Computed values

- 4H-SiC, substitutional Re impurity at the C site, 4H polytype, quasi-cubic (k) C site, charge +3, Re relaxed off the site, no free-carrier scattering, averaged over directions: PBEsol (partly with r2SCAN force constants) + T-matrix and Boltzmann transport (remark: the same calculation in r2SCAN missed its lab check on dopants that give free carriers; the defect's scattering is probably a little low; rough, as it's largely extrapolated to long waves; from a small supercell, whose images affect the defect strongly) k<sub>L</sub> (300 K, defect conc. 1e21 cm⁻³) 26.6 W/mK
- Ga1 In1 O4 Zn1 [R3m], substitutional Na impurity at the In site, ordered model, neutral, 1e20 defects/cm³, averaged over directions: PBEsol (partly with r2SCAN force constants) + T-matrix and Boltzmann transport (remark: the same calculation in r2SCAN missed its lab check; the real, disordered material conducts heat much less well) phonon thermal conductivity k<sub>ph</sub> at room temperature for a Casimir length of 20 nm 4.31 W/mK, phonon thermal conductivity k<sub>ph</sub> at room temperature for a Casimir length of 100 nm 6.63 W/mK, phonon thermal conductivity k<sub>ph</sub> at room temperature for a Casimir length of 1000 nm 10.3 W/mK
- wurtzite ZnO [P6<sub>3</sub>mc], Fe interstitial, charge +3, 5 unpaired electrons, no free-carrier scattering, 1e20 defects/cm³: PBEsol (partly with r2SCAN force constants) + T-matrix and Boltzmann transport (remark: the same calculation in r2SCAN missed its lab check on dopants that give free carriers; the defect's scattering is probably a little low; leaves out scattering by the defect's spin or reorientation) in-plane (⊥ c) lattice thermal conductivity at room temperature 21.1 W/mK, κ<sub>ph</sub>(300 K) along c 21.5 W/mK
- zinc-blende Ge<sub>0.5</sub>Si<sub>0.5</sub>, substitutional Mg impurity at the Si site, ordered model, neutral, 2 unpaired electrons, 1e20 defects/cm³: PBEsol (partly with r2SCAN force constants) + T-matrix and Boltzmann transport (remark: the same calculation in r2SCAN missed its lab check; leaves out scattering by the defect's spin or reorientation; the change in the bonds probably reaches beyond the atoms calculated; rough, as its electronic state depends on the k-points; the real, disordered material conducts heat much less well) phonon thermal conductivity at room temperature with the defect's mass mismatch but unchanged force constants 108 W/mK, lattice thermal conductivity at room temperature with defect scattering from force-constant changes only 36.6 W/mK
- baddeleyite-type HfO<sub>2</sub>, Cu interstitial, charge +1, no free-carrier scattering, averaged over directions: r2SCAN + T-matrix and Boltzmann transport (remark: this method missed its lab check on dopants that give free carriers; the defect's scattering is probably a little low; the host's anharmonic force constants fit less well than usual) κ<sub>lat</sub>(300 K) at a defect concentration of 1×10¹⁷ cm⁻³ 13.0 W/mK, κ<sub>ph</sub> (T = 300 K, n<sub>def</sub> = 1 × 10¹⁸ cm⁻³) 13.0 W/mK, 300 K lattice thermal conductivity at a defect density of 1E19 cm-3 12.8 W/mK, κ<sub>latt</sub>(300 K) at a defect concentration of 1×10²⁰ cm⁻³ 11.3 W/mK, k<sub>L</sub> (300 K, defect conc. 1e21 cm⁻³) 6.88 W/mK
- C [Fd-3m], Bi on C's site, neutral, 1 unpaired electron, 1e20 defects/cm³: HSE06 (partly with r2SCAN force constants) + T-matrix and Boltzmann transport (remark: the same calculation in r2SCAN missed its lab check; leaves out scattering by the defect's spin or reorientation; from a small supercell, whose images affect the defect strongly) phonon thermal conductivity at room temperature with the defect's mass mismatch but unchanged force constants 515 W/mK, lattice thermal conductivity at room temperature with defect scattering from force-constant changes only 628 W/mK
- β-Ga<sub>2</sub>O<sub>3</sub> [C2/m], substitutional Bi impurity at the Ga site, octahedral Ga site, neutral, 1e20 defects/cm³, averaged over directions: r2SCAN + T-matrix and Boltzmann transport (remark: this method missed its lab check) phonon thermal conductivity k<sub>ph</sub> at room temperature for a Casimir length of 20 nm 5.02 W/mK, phonon thermal conductivity k<sub>ph</sub> at room temperature for a Casimir length of 100 nm 7.17 W/mK, phonon thermal conductivity k<sub>ph</sub> at room temperature for a Casimir length of 1000 nm 9.75 W/mK